Calculated properties

Ba3GeO5 (R3m) by HSE06 => calculated least direct gap 4.25 eV, calculated band gap with spin-orbit coupling 4.25 eV
Sb2Te2Se (R3m) by r2SCAN+rVV10 shifted to the HSE06 gap => calculated onset above band gap 0.07 eV, onset of direct absorption at 10 per μm 1.00 eV, direct absorption at 589 nm 100 per μm, efficiency of an ideal solar cell 0.5 μm thick by direct absorption 20.1 %
Hf3GeC2 (P63/mmc) by r2SCAN => nearest neighbours (Hf–C) 2.24 Å, nearest neighbours (Hf–Ge) 2.85 Å
Ba2CaPt2 (P4/mbm) by r2SCAN => plasma frequency 1.63 eV, rms Fermi velocity 3.75 ×10⁵ m/s, resistivity times mean free path 76.5 ×10⁻¹⁶ Ω m², lowest plasma frequency 1.27 eV, highest plasma frequency 1.78 eV, resistivity times mean free path along best axis 64.9 ×10⁻¹⁶ Ω m²